Computed values

Sc2Hg2Ag2TeS5 (P1) / HISS / average electron effective mass: 0.32 mₑ
CdZnAt4 (I-4), 1/1 SL / rev-vdW-DF2 / average electron effective mass: 0.18 mₑ
CaSrNBr (P-3m1) / r2SCAN / average electron effective mass: 0.76 mₑ
AlCrBi2O6 (R3) / PBEsol / average electron effective mass: 0.45 mₑ
Mg3BN3 (P4/mmm), P4/mmm before relaxation / r2SCAN / average electron effective mass: 0.30 mₑ
BiKF4 (P4/mmm) / LDA / average electron effective mass: 0.49 mₑ
Sr2TiGeO6 (Fm-3m) / SOGGA (remark: doubtful) / average electron effective mass: 1.41 mₑ
In2S2Te (I4_1md) / r2SCAN / average electron effective mass: 0.25 mₑ
Ga2BeTe3Se (P1) / r2SCAN (remark: doubtful) / average electron effective mass: 0.25 mₑ
GaCd2NaO4 (I-42m) / r2SCAN / average electron effective mass: 0.23 mₑ
ZnHg2PbTe4 (R3m) / r2SCAN / average electron effective mass: 0.10 mₑ
RbMgAuS2 (Cmme) / PBEsol (remark: doubtful) / average electron effective mass: 0.39 mₑ
MoSnS4 (R3m) / r2SCAN+D3(BJ) (remark: doubtful: the gap is so narrow that the bands may be inverted) / average electron effective mass: 0.54 mₑ
GaLu3SiGe3O14 (C2/m) / PBEsol / average electron effective mass: 0.36 mₑ
WHfK2O6 (Fm-3m) / vdW-DF3-opt2 (remark: doubtful) / average electron effective mass: 0.47 mₑ
SnMg3SrN4 (Cm) / r2SCAN / average electron effective mass: 0.21 mₑ
SrGe2Br5Cl (Cm) / LDA / average electron effective mass: 0.64 mₑ
Al5InAs6 (C222) / optPBE-vdW / average electron effective mass: 0.09 mₑ
BeAl2Te4 (I-4) / HSE06 (remark: doubtful) / average electron effective mass: 1.07 mₑ
CdAg2SiTe4 (I-42m) / r2SCAN / average electron effective mass: 0.09 mₑ
CuRbTe (P6_3/mmc) / PBEsol / average electron effective mass: 0.10 mₑ
Be3ZnS3Te (R3m) / HISS / average electron effective mass: 0.34 mₑ
Pt3Zr3Ge2C (I-4m2) / rev-vdW-DF2 / average electron effective mass: 0.14 mₑ
Cu2BeBr4 (I-42m) / BEEF-vdW / average electron effective mass: 0.29 mₑ
Sn5Al6 (R-3c) / HSE06 / average electron effective mass: 0.18 mₑ
PbZn4SSe4 (I-4m2) / LDA / average electron effective mass: 0.42 mₑ
In7P2As5 (R3m) / HISS / average electron effective mass: 0.06 mₑ
PdYAs (F-43m) / PBEsol / average electron effective mass: 0.07 mₑ
NaLiTe (P4/nmm) / optB88-vdW (remark: doubtful) / average electron effective mass: 0.21 mₑ
BiAgBaSeS2 (Pm) / PBEsol / average electron effective mass: 0.33 mₑ
InScN2 (P3m1) / rSCAN / average electron effective mass: 0.22 mₑ
NbCu3S3Se (R3m) / PBEsol / average electron effective mass: 1.17 mₑ